Calculated properties

| Formula | Space group | Case | Theory | Remark | Result |
|---|---|---|---|---|---|
| H atom elimination from GeH(OH)$_2$ upon gas-phase electron capture to leave the Ge(OH)$_2$⁻ anion | - | - | B2GP-PLYP-D3(BJ)//ωB97X-D3(BJ) | not checked against measurements | thermochemical threshold at 0 K 0.98 eV |
| reaction Ru(acac)2(CO)* → Ru(acac)2* + CO* on Ru(10-15) | - | acac: acetylacetonate | RPBE//rev-vdW-DF2 | this method puts whole depositions too far uphill | energy of reaction with all species adsorbed separately -0.18 eV |
| copper (Cu) | Fm$\bar{3}$m | V$_{\mathrm{Cu}}$-Ga$_{\mathrm{Cu}}$ associate, minimum-energy geometry along the jump path | RPBE | a rival form or path lies close; the same calculation in PBEsol missed its lab check | P$_{min}$, lowest principal value of the elastic dipole tensor P$_{ij}$ (P > 0 for expansion) -1.1 eV; intermediate eigenvalue of the elastic dipole tensor (positive for lattice expansion) -1.1 eV; highest principal component of the elastic dipole tensor, P$_{max}$ (positive for expansion of the host) -0.8 eV |
| one Au adatom on free-standing monolayer 1T-PtSe$_2$ with one Pt vacancy | - | - | r2SCAN+rVV10 | this method missed its lab check; a much deeper state that heals the lattice may be missing; a lower state that displaces an atom of the sheet isn't counted | adsorption energy at the most stable site, relative to the isolated atom (positive = bound) 3.25 eV; energy at the most stable site relative to bulk Au 0.57 eV; energy of the lowest-energy site referenced to the adatom on the pristine sheet -1.71 eV |
| the fcc Rh(111) / CsCl-type RuAl(110) junction | - | listed from the bottom up, matched at 10:5 surface cells, strained by up to 2.5%, close-packed rows parallel | RPBE | the same calculation in r2SCAN missed its lab check; an idealized interface | adhesion work of RuAl atop Rh 3.72 J m⁻² |
| N dangling bond (backed by two Si) with added H near the interface of nitrided SiO2 on Si(001) | - | 2.0 Å into the a-SiO$_2$ from interface 2 | r2SCAN | one site in one model; shallow levels aren't counted; a lower structure may be missing | stable charge q for E$_V$ ≤ E$_F$ ≤ E$_C$ of Si 0.00 e |
| clean α-Al$_2$O$_3$(0001) surface | - | Cl atom (bonded to Al of the surface; Cl-surface Al 2.12 Å) of the adsorbed product of the step HfCl3* → HfCl2* + Cl* (earlier: HfCl4 dissociates at its bond to Cl), coverage = 0.73/nm2 | r2SCAN+rVV10 | the product may have lower forms | height along the surface normal, measured from the adsorbate-free slab's topmost heavy atom 2.6 Å |
| (001)-stacked superlattice of perovskite-structured SrTiO$_3$ and BaTiO$_3$ | - | layers alternately 3 and 1 cation planes thick, stress-free, Pc space group | PBEsol | not checked against measurements | theoretical band gap 2.05 eV |